Simulation summary

rev-vdW-DF2 with HSE06 band edges run on monoclinic Al3 N4 Y1 [Cm, monoclinic], substitutional P impurity at the Al site, atomically ordered alloy, substitution at the 2a Wyckoff site, 4 neighbouring N atoms, average site–N distance 1.96 Å, atoms exchanged with the pure elements (remark: not checked against measurements) finished: formation energy (E_F = E_g/2) = 2.27 eV, most stable charge state with the Fermi level at midgap = 2 e
LDA run on anatase TiO2:Zn,W (1 Zn and 1 W at Ti sites, 8-formula-unit cell), lowest-energy configuration in the search, zero-stress geometry, symmetry P-42m, a ≤ b along the parent anatase axes, single-domain crystal at constant strain, 0 K (remark: the same calculation in r2SCAN+rVV10 missed its lab check) finished: mean static dielectric constant ε_0 = 36.7, static dielectric constant ε_0 in the a direction = 43.7, b-axis static k value = 43.7, static k value in the c direction = 22.6